Crystal & Symmetry & System & Method & Result \\
\hline
alpha-quartz SiO2 & P3221 & As on Si's site next to B on Si's site & PBE0 & (+1/0) thermodynamic transition level above the valence band edge 1.11 eV \\
YbPd$_{2}$Si$_{2}$ (001) surface & I4/mmm & Yb termination above Si & r2SCAN & vacuum work function 2.69 eV \\